r²SCAN run on Y4TiSi2O9F6 in Cmcm, orthorhombic finished: me* along c = 1.4 mₑ
r2SCAN+rVV10 run on C8H10MnN12 in P-1, triclinic finished: effective mass of electrons at an angle of 3° to [111] = 1.2 mₑ, effective electron mass at 6° to the a direction = 2.1 mₑ, effective mass of electrons at an angle of 24° to [01−1] = 11 mₑ
r²SCAN run on HfTiPd2Sn2 in Pm finished: out-of-plane (⊥ ab) electron effective mass m* = 0.73 mₑ, effective electron mass in the b direction = 0.86 mₑ, a-axis electron effective mass = 0.86 mₑ
r²SCAN run on Zn3InAlO6 in R3m, rhombohedral finished: electron effective mass in the ab plane = 0.27 mₑ, me* along c = 0.33 mₑ